First-principles data

gas-phase dissociative electron attachment e⁻ + GeHMeCl → GeHCl + CH3⁻
functional: PBE0-D3(BJ)//ωB97X-D3(BJ)
remark: not checked against measurements
0 K thermochemical threshold energy: 1.90 eV

the gas-phase dissociative ionization e⁻ + Si(allyl)F3 → Si(allyl)F2⁺ + F + 2 e⁻
functional: ωB97M-V//ωB97X-D3(BJ)
remark: not checked against measurements
0 K thermochemical threshold energy: 14.09 eV

gas-phase dissociative ionization e⁻ + ZnEt(NH2) → Zn(NH2) + C2H5⁺ + 2 e⁻
functional: B2GP-PLYP-D3(BJ)//ωB97X-D3(BJ)
remark: not checked against measurements
0 K thermochemical threshold energy: 11.01 eV

gas-phase ion-pair formation e⁻ + Se(SiMe3) → Se⁻ + SiMe3⁺ + e⁻
functional: CCSD(T)//ωB97X-D3(BJ)
remark: not checked against measurements
0 K thermochemical threshold energy: 7.69 eV

ionizing collision of an electron with a free RhOF<sub>2</sub> molecule producing RhOF + F⁺ + 2e
functional: ωB97M-V//ωB97X-D3(BJ)
remark: not checked against measurements
0 K thermochemical threshold energy: 20.59 eV

Cl⁻ + TeO⁺ ion-pair channel of gas-phase TeOCl under electron impact
functional: B2GP-PLYP-D3(BJ)//ωB97X-D3(BJ)
remark: not checked against measurements
0 K thermochemical threshold energy: 8.04 eV

gas-phase dissociative ionization e⁻ + GaHEt → GaEt + H⁺ + 2 e⁻
functional: CCSD(T)//ωB97X-D3(BJ)
remark: not checked against measurements
0 K thermochemical threshold energy: 15.22 eV

gas-phase dissociative ionization e⁻ + Sn(OMe)2 → Sn(OMe) + OCH3⁺ (rearranged) + 2 e⁻
functional: ωB97M-V//ωB97X-D3(BJ)
remark: not checked against measurements
0 K thermochemical threshold energy: 10.65 eV